| compound | symmetry | case | functional | result |
|---|---|---|---|---|
| AuO2 | Fmmm | -1.5% biaxial strain in the (001) plane | rev-vdW-DF2 | electronic density of states near the Fermi level (within about 0.2 eV) 0.798 states/eV per atom; Fermi-surface average of vF 2.369 10⁵ m/s; E_strain 4.259 meV atom⁻¹; average in-plane normal stress (+ tensile, − compressive) -2.572 GPa |
| PtNiGeSi | Pmn2₁ | [001] axis strained by +1.6%, remaining dimensions unchanged | DFT-PBE | electronic density of states near the Fermi level (within about 0.2 eV) 0.282 states/eV per atom |